antipolar orthorhombic (Pbca) HfO₂ doped with 6.25 cat.% Y, charge-compensated by oxygen vacancies on 1.56% of the O sites, σ = 0, single SQS configuration, Hf₃₀Y₂O₆₃ / r2SCAN+rVV10 / mean Bader charge of Y 2.25 e / mean Bader charge of Hf 2.73 e / mean Bader charge of O -1.37 e
Pca2₁ Hf₀.₅Zr₀.₅O₂ with 6.25% Y on cation sites, compensated by vacancies on 1.56% of O sites, (001) film, +2% biaxial strain, one Hf₁₅Zr₁₅Y₂O₆₃ SQS / r2SCAN+rVV10 / mean Bader charge of Y 2.24 e / mean Bader charge of Hf 2.73 e / mean Bader charge of Zr 2.69 e / mean Bader charge of O -1.36 e
P21/c monoclinic Hf₀.₅Zr₀.₅O₂ with cation-site Y (6.25%) and anion-site F (3.12%), σ = 0, single SQS configuration, Hf₁₅Zr₁₅Y₂O₆₂F₂ / r2SCAN+rVV10 / mean Bader charge of Y 2.25 e / mean Bader charge of Hf 2.72 e / mean Bader charge of Zr 2.69 e / mean Bader charge of O -1.35 e / mean Bader charge of F -0.81 e
P21/c monoclinic HfO₂ with cation-site Y (6.25%) and anion-site F (3.12%), σ = 0, single SQS configuration, Hf₃₀Y₂O₆₂F₂ / r2SCAN+rVV10 / mean Bader charge of Y 2.25 e / mean Bader charge of Hf 2.72 e / mean Bader charge of O -1.36 e / mean Bader charge of F -0.81 e
t-Hf₀.₅Zr₀.₅O₂ (space group P42/nmc) co-doped with 3.12% Y and 3.12% Ga on cation sites plus 1.56% compensating V_O per O site, σ = 0, single SQS configuration, Hf₁₅Zr₁₅YGaO₆₃ / r2SCAN+rVV10 / mean Bader charge of Y 2.26 e / mean Bader charge of Hf 2.73 e / mean Bader charge of Zr 2.69 e / mean Bader charge of Ga 2.00 e / mean Bader charge of O -1.36 e
t-ZrO₂ (space group P42/nmc) co-doped with 6.25% Y and 3.12% Si on cation sites plus 1.56% compensating V_O per O site, σ = 0, single SQS configuration, Zr₂₉Y₂SiO₆₃ / r2SCAN+rVV10 / mean Bader charge of Y 2.26 e / mean Bader charge of Zr 2.70 e / mean Bader charge of Si 3.29 e / mean Bader charge of O -1.36 e
Y/F co-substituted tetragonal HfO₂ of space group P42/nmc, with Y on 12.5% of cation sites and F on 6.25% of anion sites, σ = 0, single SQS configuration, Hf₂₈Y₄O₆₀F₄ / r2SCAN+rVV10 (remark: the tetragonal cell is distorted, and is tetragonal only on average) / mean Bader charge of Y 2.26 e / mean Bader charge of Hf 2.74 e / mean Bader charge of O -1.37 e / mean Bader charge of F -0.81 e
tetragonal (P42/nmc) HfO2 with Y on 6.25% of the cation sites, compensating vacancies on 1.56% of the O sites and uncompensated vacancies on 1.56% of the O sites, stress-free, one quasi-random Hf30Y2O62 cell / r2SCAN+rVV10 (remark: the tetragonal cell is distorted, and is tetragonal only on average; the atoms moved further after the cell was relaxed, which leaves some stress) / mean Bader charge of Y 2.26 e / mean Bader charge of Hf 2.69 e / mean Bader charge of O -1.37 e
Y/F co-substituted tetragonal HfO₂ of space group P42/nmc, with Y on 3.12% of cation sites and F on 1.56% of anion sites, σ = 0, single SQS configuration, Hf₃₁YO₆₃F / r2SCAN+rVV10 / mean Bader charge of Y 2.27 e / mean Bader charge of Hf 2.74 e / mean Bader charge of O -1.37 e / mean Bader charge of F -0.82 e
monoclinic P21/c HfO₂ with 6.25% cation-site Y doping and 1.56% of O sites vacant for charge compensation, Hf₃₀Y₂O₆₃ SQS supercell, one configuration, matched to the polar phase's (111) plane at +1% biaxial strain, own lowest-energy orientation / r2SCAN+rVV10 / mean Bader charge of Y 2.22 e / mean Bader charge of Hf 2.71 e / mean Bader charge of O -1.36 e
t-Hf₀.₅Zr₀.₅O₂ (space group P42/nmc) co-doped with 12.5% Y and 6.25% Ce on cation sites plus 3.12% compensating V_O per O site, σ = 0, single SQS configuration, Hf₁₃Zr₁₃Y₄Ce₂O₆₂ / r2SCAN+rVV10 (remark: the tetragonal cell is distorted, and is tetragonal only on average; nearer to cubic than to tetragonal) / mean Bader charge of Y 2.26 e / mean Bader charge of Hf 2.72 e / mean Bader charge of Zr 2.69 e / mean Bader charge of Ce 2.39 e / mean Bader charge of O -1.36 e
Pca2₁ ZrO₂ with 6.25% Y on cation sites, compensated by vacancies on 1.56% of O sites, (111) film, -3% biaxial strain, one Zr₃₀Y₂O₆₃ SQS / r2SCAN+rVV10 / mean Bader charge of Y 2.23 e / mean Bader charge of Zr 2.68 e / mean Bader charge of O -1.35 e
non-polar orthorhombic (Pbcn) HfO2 with Y on 6.25% of the cation sites, compensating vacancies on 1.56% of the O sites and uncompensated vacancies on 3.12% of the O sites, stress-free, one quasi-random Hf30Y2O61 cell / r2SCAN+rVV10 (remark: an electronic state is unsure) / mean Bader charge of Y 2.18 e / mean Bader charge of Hf 2.65 e / mean Bader charge of O -1.38 e
Y-doped ferroelectric orthorhombic ZrO₂ (Pca2_1, 12.5% of cation sites) with charge-compensating vacancies on 3.12% of the O sites and the dopants successively filling adjacent cation planes perpendicular to the a axis, relaxed lattice, Zr₂₈Y₄O₆₂ simulation cell / r2SCAN+rVV10 (remark: the polar phase is strongly distorted) / mean Bader charge of Y 2.25 e / mean Bader charge of Zr 2.69 e / mean Bader charge of O -1.36 e
polar Pca2₁ phase of HfO₂ with 6.25 cat.% Y and 6.25 cat.% Nb, σ = 0, single SQS configuration, Hf₂₈Y₂Nb₂O₆₄ / r2SCAN+rVV10 / mean Bader charge of Y 2.25 e / mean Bader charge of Hf 2.73 e / mean Bader charge of Nb 2.88 e / mean Bader charge of O -1.36 e
antipolar orthorhombic Hf₀.₅Zr₀.₅O₂ (Pbca) with 12.5 cat.% Y, 6.25 cat.% Ge and charge-compensating oxygen vacancies (3.12% of O sites), σ = 0, single SQS configuration, Hf₁₃Zr₁₃Y₄Ge₂O₆₂ / r2SCAN+rVV10 / mean Bader charge of Y 2.25 e / mean Bader charge of Hf 2.72 e / mean Bader charge of Zr 2.68 e / mean Bader charge of Ge 2.48 e / mean Bader charge of O -1.36 e
monoclinic (P21/c) Hf0.5Zr0.5O2 with Y on 6.25% of the cation sites, Ga on 6.25% of the cation sites and compensating vacancies on 3.12% of the O sites, stress-free, one quasi-random Hf14Zr14Y2Ga2O62 cell / r2SCAN+rVV10 / mean Bader charge of Y 2.25 e / mean Bader charge of Hf 2.71 e / mean Bader charge of Zr 2.68 e / mean Bader charge of Ga 1.99 e / mean Bader charge of O -1.35 e
Y,Ta co-doped antipolar orthorhombic Pbca HfO₂ with 12.5% Y and 12.5% Ta on the cation sites, σ = 0, single SQS configuration, Hf₂₄Y₄Ta₄O₆₄ / r2SCAN+rVV10 / mean Bader charge of Y 2.24 e / mean Bader charge of Hf 2.73 e / mean Bader charge of Ta 3.04 e / mean Bader charge of O -1.35 e
Y,Ta co-doped antipolar orthorhombic Pbca ZrO₂ with 6.25% Y and 6.25% Ta on the cation sites, Zr₂₈Y₂Ta₂O₆₄ SQS supercell, one configuration, matched to the polar phase's (001) plane at 0% biaxial strain, own lowest-energy orientation / r2SCAN+rVV10 / mean Bader charge of Y 2.25 e / mean Bader charge of Zr 2.69 e / mean Bader charge of Ta 3.04 e / mean Bader charge of O -1.34 e
polar Pca2₁ phase of HfO₂ with 6.25 cat.% Y and 6.25 cat.% Nb, (001) film, -2% biaxial strain, one Hf₂₈Y₂Nb₂O₆₄ SQS / r2SCAN+rVV10 / mean Bader charge of Y 2.24 e / mean Bader charge of Hf 2.72 e / mean Bader charge of Nb 2.88 e / mean Bader charge of O -1.35 e